Calculated properties

compound; space group; system; method; calculated lowest direct band-gap energy E_dir [eV]
B₂NP; R3m; (0001) biaxial strain, ε = -0.75%; LAK; 1.772